Computed values

## a C vacancy near the interface of SiO2 on 4H-SiC(1-100), 2.1 Å into the 4H-SiC from interface 2, at a site bonded to 4 Si
TASK results
remark: one site in one model; shallow levels aren't counted; the defect moves or rebonds away from this site
stable charge state at the VBM of 4H-SiC: 2 e
stable defect charge in the n-type limit (E_F = E_CBM) of 4H-SiC: -2 e